Fd-3m LaNi2(110) on P-3m1 Ba3MgNb2O9(11-20) was studied in r2SCAN+rVV10, where its closest atomic contact across the interface equals 1.89 Å and its interface dipole potential equals -0.0892 eV.
Within r2SCAN, Si(001) contacted by SrGe is found to have a specific interfacial energy of 0.520 J m-2.